First-principles data

Formula, Space group, System, Functional, Remark, Result
Ge (germanium), Fd-3m, "ordered alloy with P substituting for 1 of 16 Ge atoms, Ge15P (F-43m), uncharged cell, pure shear stress on (111) along [11-2], other stresses zero", RPBE, -, τ_true(γ = 35%) 4.33 GPa; τ_true(γ = 38.5%) 4.18 GPa
ScN (scandium(III) nitride), Fm-3m, "(110)[1-10] shear loading, all other σij = 0", RPBE, -, τ_true(γ = 1.4%) 1.75 GPa; τ_true(γ = 3.5%) 4.34 GPa
Al3Sc (scandium trialuminide), Pm-3m, "L1_2, 4 GPa constant pressure, shear in the [11-2] direction on the (111) plane, other stress components relaxed, stress and strain referenced to the state under pressure", RPBE, -, τ_true(γ = 1.4%) 1.11 GPa; τ_true(γ = 3.5%) 2.67 GPa; τ_true(γ = 7%) 4.79 GPa; τ_true(γ = 10.5%) 6.09 GPa; τ_true(γ = 14%) 6.40 GPa; τ_true(γ = 17.5%) 6.75 GPa
Ru2Al3, I4/mmm, "Os2Al3-type structure, in shear on (010) along [100], other stresses relaxed", RPBE, past the first instability in r2SCAN, τ_true(γ = 35%) 17.1 GPa
Mo5Si3 (pentamolybdenum trisilicide), I4/mcm, "W5Si3-type, (010)[001] shear, other stress components relaxed", RPBE, -, τ_true(γ = 1.4%) 1.44 GPa; τ_true(γ = 3.5%) 3.58 GPa; τ_true(γ = 7%) 6.98 GPa; τ_true(γ = 10.5%) 10.0 GPa; τ_true(γ = 14%) 12.6 GPa; τ_true(γ = 17.5%) 14.3 GPa
CuI (copper monoiodide), F-43m, "(111)[1-10] shear loading, all other σij = 0", r2SCAN meta-GGA, -, τ_true(γ = 42%) 2.68 GPa; τ_true(γ = 43.8%) 2.66 GPa
PtCoO2 (platinum cobaltate), R-3m, "delafossite structure, in shear on (0001) along [0-110], other stresses relaxed", r2SCAN meta-GGA, "run without spin, though a magnetic state lies lower at the highest stress", τ_true(γ = 21%) 20.4 GPa; τ_true(γ = 24.5%) 24.5 GPa; τ_true(γ = 28%) 28.7 GPa; τ_true(γ = 31.5%) 32.6 GPa; τ_true(γ = 35%) 35.5 GPa; τ_true(γ = 38.5%) 34.6 GPa
SiO2 (silicon(IV) oxide), P4_12_12, "tetragonal α-cristobalite, [010] shear on (001) planes, relaxed in all other stresses", RPBE, -, τ_true(γ = 1.4%) 1.03 GPa; τ_true(γ = 1.92%) 1.40 GPa; τ_true(γ = 2.4%) 1.79 GPa; τ_true(γ = 2.7%) 1.95 GPa